DFT results

Zr3CBi in #63
functional: DFT (PBEsol)
heat of formation: -0.70 eV/atom

ZnSe
functional: DFT (r2SCAN)
heat of formation: -0.85 eV/atom
experimental value: formation enthalpy -157.8 kJ/mol (α, 298.15 K, second-law evaluation, uncertainty 13, torsion-effusion vapour pressure)

NaSc3Se4 in #166
functional: DFT (r2SCAN)
heat of formation: -1.83 eV/atom

Sc5AsSe4 in #71
functional: DFT (r2SCAN)
heat of formation: -1.79 eV/atom

VFeSi2 in #4
functional: DFT (r2SCAN)
heat of formation: -0.32 eV/atom

Sc2PbP in #166
functional: DFT (r2SCAN)
heat of formation: -1.13 eV/atom

chalcopyrite CuBSe2
functional: HSEsol
heat of formation: -0.27 eV/atom

CsNdCdTe3 in #63
functional: DFT (r2SCAN)
heat of formation: -1.33 eV/atom

CuAu-I ordered InGaAs2 in #115
functional: HSEsol
heat of formation: -0.37 eV/atom

ZnBe2Te3 in #9
functional: hybrid DFT (HSE06)
heat of formation: -0.53 eV/atom

Cu3PSe4 in #121
functional: DFT (r2SCAN)
heat of formation: -0.20 eV/atom

MnIn2F6 in #74
functional: r2SCAN+rVV10
heat of formation: -2.59 eV/atom